crystal  symmetry  system  lab value  method  remark  result
Al3Cu  P4/mmm  indium replacing aluminum (In_Al) (next to 12 Al), 1 in every 24 substituted  -  PBEsol+D3(BJ)  -  DOS near E_F (about ±0.4 eV) 0.344 states/eV per atom
zinc-blende SiGe  F-43m  neutral Si-on-Ge antisite, 54-atom cell  Si0.5Ge0.5 (alloy, amorphous): optical gap = 1.43 eV (film, hydrogenated a-Si,Ge:H, about 50 at.% Ge, magnetron sputtered, Tauc plot)  PBE0  -  calculated largest gap near E_F 2.029 eV; calculated energy of the lowest unoccupied state relative to the highest occupied state 2.029 eV
In2GaAlO6  Cm  -  -  GGA-PBEsol  -  heat of formation -1.96 eV/atom
VTaC2  P4/mmm  neutral V-on-Ta antisite, 32-atom cell  -  GGA-PBEsol  -  mean outward displacement of first-shell atoms from the defect site -0.043 Å; maximum host-atom displacement Δr_max 0.072 Å
AlSb  F-43m  (110) surface, 6.6 Å film  electron affinity = 3.6 eV (single crystal, (110) face, 300 K)  GGA-PBE  -  E_vac − E_CBM 4.86 eV
CoNi2Si6  P-3m1  copper replacing nickel (Cu_Ni), 12.5% Cu substitution  -  LAK  -  DOS near E_F (about ±0.4 eV) 0.197 states/eV per atom
GeSb2Se4  R3m  isolated sheet, 1-layer  -  LDA  doubtful  E_vac − E_CBM 5.10 eV
SrTiO3  P4/mbm  Cl substituting for O (site 2 of 2), 1 in 18  -  SevenNet-l3i5 (machine-learned potential)  -  substitution energy 3.31 eV
Hf2NbTaV8  R3m  -  -  PET-MAD-S 1.6 (machine-learned potential)  -  G_H 49.01 GPa; Young's modulus (Voigt–Reuss–Hill average) 130.7 GPa; highest Γ-point phonon frequency of the simulation cell 246.9 cm⁻¹; mixing energy relative to HfTaV4 and HfNbV4 in the R-3m structure 0.532 meV per atom
moly disulfide  -  isolated sheet, -2.4% in-plane biaxial strain  -  GGA-PBE  -  E_vac − E_CBM 4.02 eV
HfSi2Ti  P21/m  (110) face, 9.0 Å thick film  -  r²SCAN  doubtful: it includes the strain energy of another functional's geometry  surface energy σ 2.19 J m⁻²
GeO8Sn3  Cmmm  neutral tin-site vacancy (V_Sn) (site 2 of 2), 24-atom supercell, referenced to the pure elements  -  GGA-PBEsol  -  formation energy E_f 11.71 eV
Sb2S3  -  sheet  -  r²SCAN  -  ionization potential (IP) 6.24 eV
Ge5Si9  R3m  -  -  r²SCAN  -  calculated largest gap near E_F 0.607 eV; calculated energy of the lowest unoccupied state relative to the highest occupied state 0.607 eV
Ag3AsCa3P2  P-62m  -  -  GGA-PBEsol  without LO-TO splitting  highest phonon wavenumber at q = 0 (without LO–TO splitting) 270 cm⁻¹
Ni3PtGeSi3  Pm  -  -  RPBE  -  DOS near E_F (about ±0.4 eV) 0.321 states/eV per atom